Calculated properties

Im-3m Na(110) on Pm-3m TiTc(100), fit 4; r2SCAN+rVV10; interfacial work of separation 1.47 J m⁻²; shortest nearest-neighbour distance across the interface 3.08 Å; V_CPD -1.45 eV
rhombohedral Bi(01-12) on hexagonal Ru2B3(10-12); r2SCAN+rVV10; interfacial work of separation 1.84 J m⁻²; shortest nearest-neighbour distance across the interface 2.43 Å; V_CPD -1.29 eV